FeRh4ZnCd2 (P4/mmm) | MACE-MPA-0 (machine-learned potential) (remark: not the ground state) | V/N: 15.4 A^3/atom
Sc3AlN4 (P2/m) | r²SCAN | V/N: 10.7 A^3/atom
Fe2Pd5Ni3 (C2/m) | MACE-MPA-0 (machine-learned potential) (remark: without LO-TO splitting) | highest Γ-point phonon frequency: 222 cm-1
Cd5HgS5Te (P3m1) | GGA-PBEsol (remark: without LO-TO splitting) | highest Γ-point phonon frequency: 294 cm-1
Co2PtNi (Amm2), ε_biax = -4.5% in the (100) plane | GGA-PBEsol (remark: doubtful) | (100) out-of-plane strain: 3.328 %
Nb3WMo3 (Fmm2), -2.25% uniaxial strain parallel to [010] | r²SCAN | a-axis length: 3.218 Å | cell length b: 4.437 Å | c: 32.33 Å | theoretical density: 10.79 g cm⁻³ | mean nearest-neighbor separation: 2.736 Å | shortest Nb–neighbor distance in the first coordination shell: 2.741 Å
Pu4As3P (Pm-3m), ε_biax = +1.5% in the (001) plane | r²SCAN | V/N: 26.0 A^3/atom
AsSb3S3Te3 (Pm) | r²SCAN+D3(BJ) | theoretical density: 5.427 g cm⁻³ | mean nearest-neighbor separation: 2.686 Å | a-axis length: 6.938 Å | cell length b: 4.024 Å | c: 10.38 Å | lattice parameter β (conventional cell): 104.0 °